Si, S–Se complex (S<sub>Si</sub>–Se<sub>Si</sub>), charge +1, spin 1/2, about C3v symmetry, nucleus: Si with 4 Si at 2.35 to 2.37 Å, 3.79 Å from the atom with the most spin, mean of 6 alike / PBEsol on HSE06 geometries (remark: probably depends on the cell's size; sensitive to the k-mesh; the isotropic part lacks core polarization) / isotropic hyperfine interaction with the ²⁹Si nucleus -11.9 MHz / anisotropic ²⁹Si hyperfine constant b (A∥ = a + 2b) -0.50 MHz
4H-SiC (P63mc), interstitial Mo, 4H polytype, charge +1, spin 1/2, about C3v symmetry, nucleus: Si with 4 C at 1.86 to 1.89 Å, 4.91 Å from the atom with the most spin, mean of 3 alike / DD-PBE0 on HSE06 geometries (remark: the isotropic part lacks core polarization) / isotropic hyperfine interaction with the ²⁹Si nucleus -5.92 MHz / anisotropic ²⁹Si hyperfine constant b (A∥ = a + 2b) -0.38 MHz